{"compound": "CuSn3O4", "space_group": "P4mm", "system": "+4.5% biaxial strain in the (100) plane, other dimensions held", "method": "DFT (LDA)", "D(E) averaged from about 0.2 eV below to about 0.2 eV above EF [states/eV per atom]": 0.234, "average of the two in-plane principal stresses (tension taken as positive) [GPa]": 4.302}
{"compound": "GePb3C3Sn", "space_group": "Pm", "system": "+1% biaxial strain in the (100) plane", "method": "RPBE", "D(E) averaged from about 0.2 eV below to about 0.2 eV above EF [states/eV per atom]": 0.171}
{"compound": "ThFe2", "space_group": "Fd-3m", "system": "at 6 GPa", "method": "DFT-r2SCAN", "D(E) averaged from about 0.2 eV below to about 0.2 eV above EF [states/eV per atom]": 1.070, "spin polarization near the Fermi level [%]": -42.14, "largest atomic spin magnetic moment [μ_B]": 2.378}
{"compound": "FeCoPtNi", "space_group": "Pmmm", "method": "DFT-r2SCAN", "D(E) averaged from about 0.2 eV below to about 0.2 eV above EF [states/eV per atom]": 0.465, "spin polarization near the Fermi level [%]": -37.14, "largest atomic spin magnetic moment [μ_B]": 3.132}
{"compound": "Hf4Sn2CN", "space_group": "P-3m1", "method": "DFT-PBEsol", "D(E) averaged from about 0.2 eV below to about 0.2 eV above EF [states/eV per atom]": 0.352}
{"compound": "InBSb2", "space_group": "P3m1", "method": "PBE+D3(BJ)", "D(E) averaged from about 0.2 eV below to about 0.2 eV above EF [states/eV per atom]": 0.250, "average Fermi velocity [10⁵ m/s]": 5.050}
{"compound": "WAg", "space_group": "Pmma", "method": "DFT-PBE", "D(E) averaged from about 0.2 eV below to about 0.2 eV above EF [states/eV per atom]": 0.727, "average Fermi velocity [10⁵ m/s]": 4.262}
{"compound": "Ta2PdS6", "system": "two-dimensional structure, +1.5% biaxial strain in its plane", "method": "DFT-PBEsol", "D(E) averaged from about 0.2 eV below to about 0.2 eV above EF [states/eV per atom]": 0.146, "strain-induced change in total energy [meV atom⁻¹]": 4.809, "avg. in-plane σ2D (tension > 0) [N/m]": 1.628}
{"compound": "ReSSe", "system": "two-dimensional structure", "method": "DFT-PBEsol", "D(E) averaged from about 0.2 eV below to about 0.2 eV above EF [states/eV per atom]": 0.532, "average two-dimensional elastic modulus E2D [N/m]": 134.1}
{"compound": "InGa2AsSb2", "space_group": "P3m1", "method": "BLYP", "D(E) averaged from about 0.2 eV below to about 0.2 eV above EF [states/eV per atom]": 0.105}
{"compound": "BaCaNb2O6", "space_group": "Pmm2", "method": "DFT-PBEsol", "D(E) averaged from about 0.2 eV below to about 0.2 eV above EF [states/eV per atom]": 0.247}
{"compound": "Li2MgPb", "space_group": "Fm-3m", "system": "on the lattice of Li2CdPb", "method": "DFT-PBEsol", "D(E) averaged from about 0.2 eV below to about 0.2 eV above EF [states/eV per atom]": 0.245, "average Fermi velocity [10⁵ m/s]": 8.555}
{"compound": "PbCdTe2", "space_group": "R-3m", "system": "+1.5% biaxial strain in the (0001) plane, other dimensions held", "method": "r2SCAN+rVV10", "remark": "doubtful", "D(E) averaged from about 0.2 eV below to about 0.2 eV above EF [states/eV per atom]": 0.042}
{"compound": "MoFe", "space_group": "Cmme", "system": "+2% uniaxial strain along [100]", "method": "DFT-r2SCAN", "D(E) averaged from about 0.2 eV below to about 0.2 eV above EF [states/eV per atom]": 0.647, "spin polarization near the Fermi level [%]": -2.72, "largest atomic spin magnetic moment [μ_B]": 2.843}
{"compound": "NiFePBr", "system": "two-dimensional structure, -0.8% uniaxial strain in its plane, at right angles to a shortest lattice vector", "method": "DFT-r2SCAN", "D(E) averaged from about 0.2 eV below to about 0.2 eV above EF [states/eV per atom]": 0.518, "strain-induced change in total energy [meV atom⁻¹]": 0.378, "2D uniaxial stress σ (positive in tension) [N/m]": -0.533}
{"compound": "MoReTe4", "system": "sheet", "method": "DFT-PBE", "D(E) averaged from about 0.2 eV below to about 0.2 eV above EF [states/eV per atom]": 0.362}